When the gas-phase reaction CHCF → CHC + F is calculated with rev-vdW-DF2//PBE0-D3(BJ) (remark: not checked against measurements), the reaction enthalpy at 298 K is 580.2 kJ mol⁻¹.